InAlTeO$_{6}$ in R3, No. 146 by HSE06 hybrid DFT => formation energy -1.7 eV per atom
CsCu$_{6}$P$_{2}$ in P4/mmm, No. 123 by r2SCAN+rVV10 => volume 17 Å³ per atom
KI$_{5}$O$_{13}$ in C2, No. 5 by DFT (PBEsol) => volume 16 Å³ per atom
Li21Nb3Ga2Te4 in P4/nmm, no spin by r2SCAN meta-GGA => theoretical band gap 0.0 eV